At the HSE06 on r2SCAN+rVV10 geometries level, Sc-substituted wurtzite AlN (16.7% cation-site substitution) ((0001) film at +3% biaxial strain, one quasi-random Al40Sc8N48 cell, uniform polarization reversal through the layered hexagonal structure) (remark: not checked against measurements) shows a ΔE<sub>sw</sub> (switching barrier) of 134.3 meV per formula unit.
At the r2SCAN+rVV10 with PBEsol's Born charges and ε∞ level, rutile TiO2 with 4 Sc for Ti and 4 Ta for Ti in 8 formula units (lowest arrangement found, stress-free, space group P-421m, the ideal rutile cell's axes a ≤ b, single domain at 0 K and fixed strain) (remark: this method missed its lab check; undoped rutile TiO2 comes out much too soft) shows an orientationally averaged static dielectric constant of 33.7, a static relative permittivity along the a axis of 35.7, a b-axis static dielectric constant of 35.7 and a static k value in the c direction of 29.8.
At the DFT (LDA) level, perovskite SrTiO3 with 1 Na for Sr and 1 F for O in 8 formula units (lowest arrangement found, stress-free, space group Cm, pseudocubic axes a ≤ b ≤ c) (remark: not checked against measurements; omits the quantum motion that keeps real SrTiO3 non-polar; includes local shifts around the defects) shows a site-averaged Ti polar displacement δ<sub>a</sub> of 0.008 angstrom, a mean polar off-centring of titanium along the b axis of 0.052 angstrom and a site-averaged Ti polar displacement δ<sub>c</sub> of 0.052 angstrom.
According to r2SCAN+rVV10, a full inhibitor layer of acetic acid (bound by AcOH + OH* → C2H3O2* + H2O) on amorphous Al2O3 with 7.2 OH per nm² (1.11 nm² cell, 5.4 molecules per nm²) (remark: one patch of a glass that a learned potential made; the full layer is unfavourable at 200 °C and 100 Pa; the slab has a lower form) has a highest occupied level of the slab relative to vacuum of -5.97 eV and a vacuum-referenced conduction band minimum (CBM) of the slab of -1.39 eV.
At the RPBE//rev-vdW-DF2 level, Co(PF<sub>3</sub>)<sub>4</sub>/CoSi(100) with mixed Co/Si termination (remark: the same calculation in rev-vdW-DF2 missed its lab check; some starts fell apart, so it may be short-lived) shows a reaction energy to form it from solid cobalt and gaseous HF, PH<sub>3</sub> and H<sub>2</sub> of -4.77 eV.
According to r2SCAN+rVV10, nitrogen on the oxygen sublattice at the 90-degree head-to-tail (011) domain wall in Pca21-phase HfO<sub>2</sub> (a twin that exchanges b and c, by the operation (a,c,b), charge -1, defect at (0.25, 0.75, 0.75) of the non-polar parent's cell, 3-fold O site, one defect per 74 Å² of wall) (remark: not checked against measurements; the periodic cell distorts the wall's potential step; the wall slides freely from some places; uncorrected for its images' field, which can attract the wall) has a defect binding energy at the domain wall, where positive values favour binding of 0.130 eV.
According to transition-state theory on HSE06-D3(BJ)//r2SCAN+rVV10, the reaction AsH3 → AsH2* + H* (with the H going to the surface's O) on a-HfO<sub>2</sub> with a surface OH coverage of 6.7 per nm² (1.19 nm² cell, gas at 10 Pa) (remark: r2SCAN+rVV10 missed its lab check on sticking probabilities; a by-product's leaving isn't counted; one patch of a glass that a learned potential made; other bonds change too; the product can fall back, so it assumes a further step that takes 1 s) has a log10 of the net turnover frequency in s⁻¹ at 150 °C, neglecting competing reactions of -12.1, a log10 of the net turnover frequency in s⁻¹ at 250 °C, neglecting competing reactions of -12.1, a log10 of the net turnover frequency in s⁻¹ at 350 °C, neglecting competing reactions of -12.0 and a log10 of the net turnover frequency in s⁻¹ at 450 °C, neglecting competing reactions of -12.0.
According to r2SCAN+rVV10, a cluster of 5 iridium atoms on the (101) face of α-cristobalite SiO<sub>2</sub> bearing 4.9 NH<sub>2</sub> groups per square nanometer (lowest flat-lying form) (remark: may include a change of the surface itself; the surface is metastable, as it has a lower form) has a smallest Ir-Ir separation within the cluster of 2.28 angstrom, a shortest interatomic distance to N in the surface of 2.09 angstrom, a q<sub>B</sub>(cluster) of -0.34 e, a cluster net spin magnetic moment from Hirshfeld analysis of 2.9 μ_B and a cluster–support adhesion energy, E<sub>adh</sub> (gas-phase cluster fixed in the adsorbed geometry as reference, positive for binding) of 3.85 eV.
At the ωB97X-D3(BJ) level, the gas-phase reaction HfCl4 + cyclo[CH2SiH2CH2SiH2] → Hf(CH2SiH2CH2SiH2Cl)Cl3 (second reactant: a molecular model of a carbosilane ring of two Si; surface modeled: a low-k organosilicate) (remark: the new group bends back onto the metal, which a surface may not allow; the bond is only partly broken in the product) shows a ΔS of reaction at 1 bar and 298 K of -156.4 J/(mol K) and a zero-point vibrational energy contribution to the heat of reaction of 4.8 kJ mol⁻¹.
At the DD-PBE0 level, F_O in low-density a-InGaZnO<sub>4</sub> (5.24 g/cm³) (at an O site originally bonded to Zn at 1.99 Å, Zn at 2.00 Å, In at 2.05 Å, In at 2.16 Å) (remark: a learned potential made the glass; not checked against measurements; one site in one model) shows a reaction energy for filling the oxygen vacancy with ½F<sub>2</sub> (charge state 0 → +1, Fermi level at the CBM, negative if favorable) of -3.34 eV and a reaction energy for filling the oxygen vacancy with ½F<sub>2</sub> (charge state +2 → +1, Fermi level at the CBM, negative if favorable) of -4.89 eV.
According to r2SCAN+rVV10, one Fe atom on freestanding single-layer graphene hosting a DV(555-777) defect (remark: this method missed its lab check) has an E<sub>bind</sub> at the most favourable binding site, free-atom reference, positive when bound of 2.10 eV, a transition-state energy for penetration relative to the free atom of 0.19 eV, an E<sub>f</sub> at the lowest-energy site (μ_Fe = bulk Fe) of 2.78 eV, a saddle-point energy for Fe permeation through the sheet, relative to bulk Fe of 5.07 eV, an energy at the most stable site relative to an adatom on the pristine sheet of -1.44 eV and a relative energy of the pass-through transition state (zero: adatom on pristine sheet) of 0.85 eV.
According to rev-vdW-DF2, Ru(CH<sub>3</sub>)(CO)* on Ru(0001) (remark: this method missed its lab check; some starts fell apart, so it may be short-lived) has a reaction energy to form it from solid ruthenium and gaseous CH<sub>4</sub>, H<sub>2</sub>O and H<sub>2</sub> of 2.24 eV.
According to r2SCAN+rVV10, the reaction WCl5 → WCl4* + Cl* on bare Cu(111) (0.88 nm² cell) has a d<sub>TS</sub>(W–Cl) of the bond cleaved in the reaction of 3.20 angstrom, a lower limit of the transition-state imaginary frequency of 74 1/cm and a ZPE correction to E<sub>TS</sub> (reference: separated reactants) of -0.01 eV.
According to optB88-vdW//r2SCAN+rVV10, tetrakis(dimethylamido)hafnium adsorbed on a full inhibitor layer of acetic acid (bound by AcOH → C2H3O2* + ½ H2; 5.6 per nm²), less one molecule per cell, on pristine (100) surface of TiN (1.78 nm² cell) (remark: not checked against measurements; its electronic state is in doubt) has a molecular adsorption energy (negative if bound) of -1.41 eV.
According to HSE06-D3(BJ)//r2SCAN+rVV10, the reaction La* + F* + Hacac(g) → La(acac)* + HF(g) at a top La atom (originally bonded to 9 F) on LaF<sub>3</sub> (0001) surface (1.33 nm² cell) (remark: not checked against measurements) has a reaction energy ΔE for taking up the ligand of -0.16 eV.
At the DFT-HSE06 level, V_O in a-In-Zn-O (In:Zn = 1:3) (153-atom sample no. 1, Fermi level at the conduction band minimum, against ½O2) (remark: a learned potential made the glass; not checked against measurements) shows an E<sub>f</sub> + E<sub>m</sub> (lowest formation energy, long-range migration barrier), q = +2 of 3.05 eV.
At the CCSD(T)//ωB97X-D3(BJ) level, the gas-phase dissociative ionization e⁻ + Co(SiH3)(CO) → Co(SiH3)⁺ + CO + 2 e⁻ (remark: not checked against measurements; a large triples correction) shows a thermochemical reaction threshold ΔE(0 K) of 9.03 eV.
According to transition-state theory on optB88-vdW//r2SCAN+rVV10, the reaction N-H* + MoCl5 → N-MoCl4* + HCl at a full inhibitor layer of pinacolborane (bound by HBpin + H* → BC6H12O2* + H2; 1.7 per nm²) on a-Si<sub>3</sub>N<sub>4</sub> with 4.3 NH<sub>2</sub>/nm² and 4.3 NH/nm² (1.16 nm² cell, gas at 10 Pa) (remark: not checked against measurements; its edge-sharing tetrahedra may be unusually reactive; one patch of a glass that a learned potential made; other bonds change too; the slab has a lower form; with estimated vibrations) has a log10 of the net turnover frequency in s⁻¹ at 250 °C, neglecting competing reactions of 0.1, a log10 of the net turnover frequency in s⁻¹ at 400 °C, neglecting competing reactions of -0.2 and a log10 of the net turnover frequency in s⁻¹ at 550 °C, neglecting competing reactions of -0.4.
According to r2SCAN on HSE06 geometries, an Al<sub>Si</sub> center in sinoite (Si<sub>2</sub>N<sub>2</sub>O) (charge +1, spin 1, about C1 symmetry, nucleus: Al with 1 O at 1.67 Å and 3 N at 1.79 to 1.90 Å, part of the defect, 1.88 Å from the atom with the most spin) (remark: the sign means little, as η is near 1) has a ²⁷Al quadrupolar coupling constant of -10.4 MHz.
According to detailed balance with unit sticking on r2SCAN+rVV10//rev-vdW-DF2, BCl<sub>3</sub>* on Mo(111) (remark: the same calculation in rev-vdW-DF2 missed its lab check on binding energies) has a log₁₀ of the desorption rate coefficient in s⁻¹ at 200 °C of -14.1, a log₁₀ of the desorption rate coefficient in s⁻¹ at 300 °C of -8.9 and a log₁₀ of the desorption rate coefficient in s⁻¹ at 400 °C of -5.2.
At the rev-vdW-DF2 level, the loss of one N(CH<sub>3</sub>)<sub>2</sub> ligand from Al(N(CH<sub>3</sub>)<sub>2</sub>)2Br* to form Al(N(CH<sub>3</sub>)<sub>2</sub>)Br* and N(CH<sub>3</sub>)<sub>2</sub>* on aluminum-terminated Al<sub>3</sub>Ta(110) shows a d(Al–N) at the transition state for the bond being cleaved of 2.88 angstrom, a transition-state imaginary-mode wavenumber with immobile slab atoms, sign dropped of 177 1/cm, a net atomic Bader charges summed over the adsorbate in the transition state of -1.20 e and a ZPE correction to E<sub>a</sub>,fwd of -0.04 eV.
According to r2SCAN-D4//ωB97X-D3(BJ), gas-phase F⁺ formation via e⁻ + CF<sub>3</sub>CH=CHCF<sub>3</sub> → F⁺ + CF<sub>3</sub>CHCHCF<sub>2</sub> + 2e⁻ (parent molecule: (E)-1,1,1,4,4,4-hexafluoro-2-butene) has a thermochemical reaction threshold ΔE(0 K) of 22.06 eV.
According to RPBE, a Nb<sub>Ag</sub> center in Ag [Fm-3m, No. 225] has a local moment of the impurity atom of 1.6 μ_B and a defect-induced change in total magnetic moment of 2.4 μ_B.
According to DFT-r2SCAN, Si substituting for Mo at the coincidence interface of tetragonal MoSi2(110) with Si-terminated 3C-SiC(111) (substituting on the most open Mo site, one antisite atom per 0.71 nm², matched at 4:9 surface cells, rotated by 0.1°, SiC strained by -2% and -2.3%) (remark: not checked against measurements; an idealized interface, with no sites tried inside the SiC) has an energy change on moving the solute from a substitutional site in bulk MoSi<sub>2</sub> to the segregation site of -3.78 eV.
According to PBEsol (partly with r2SCAN force constants) + T-matrix and Boltzmann transport, an As<sub>Sb</sub> center in B3 AlSb (neutral) (remark: the same calculation in r2SCAN missed its lab check) has a defect concentration for a 10% reduction in lattice thermal conductivity at 300 K of 2.7e+19 cm⁻³ and a defect concentration for a 50% reduction in lattice thermal conductivity at 300 K of 5e+20 cm⁻³.
According to CCSD(T)//ωB97X-D3(BJ), the gas-phase dissociative electron attachment e⁻ + ScCl3(AsH3) → ScCl2(AsH3)⁻ + Cl (remark: not checked against measurements; a ground state's spin is unsure) has a thermochemical reaction threshold ΔE(0 K) of 4.61 eV.
According to r2SCAN-D4//ωB97X-D3(BJ), the gas-phase dissociative ionization e⁻ + V(SH)3 → V(SH)2⁺ + SH + 2 e⁻ (remark: not checked against measurements) has a thermochemical reaction threshold ΔE(0 K) of 10.92 eV.
According to DFT-HSE06, a Be<sub>Ga</sub> center in wurtzite GaN [P6<sub>3</sub>mc, No. 186] (charge -1) has a Be self-force constant along the softest principal axis of 9.6 eV/Å², an intermediate principal on-site spring constant k<sub>mid</sub> of beryllium of 9.8 eV/Å² and an on-site IFC of Be (stiffest axis) of 9.8 eV/Å².
At the RPBE + defect scattering theory level, Mo5Si3 [I4/mcm] (remark: not checked against measurements; this defect holds the excess only above a site fraction of about 6e-06 at 400 °C) shows a Δρ<sub>0</sub> per at.% excess Si, Si_Mo(4b) antisite-compensated, dilute limit of 25.5 μΩ-cm.
According to DFT-r2SCAN, a Cr<sub>Si</sub> center in 4H-SiC (4H polytype, hexagonal (h) Si site, neutral, 2 unpaired electrons) has a Cr off-centering distance d<sub>off</sub> of 0.01 angstrom.
According to r2SCAN+rVV10//rev-vdW-DF2, atomic Ta adsorbed on N-terminated ε-TaN(10-11) (remark: the same calculation in rev-vdW-DF2 missed its lab check) has a formation energy relative to Ta(s) of 1.78 eV.
At the rev-vdW-DF2//r2SCAN+rVV10 level, the reaction H2(g) → H* + H* (dissociative adsorption) at the two atoms of one dimer (bare As and bare As) on adsorbate-free c(4×4)β GaAs(001) (the dimer is the middle one of its block, 1.28 nm² cell) (remark: not checked against measurements; other bonds change too) shows a reaction energy relative to the separated reactants of 1.22 eV.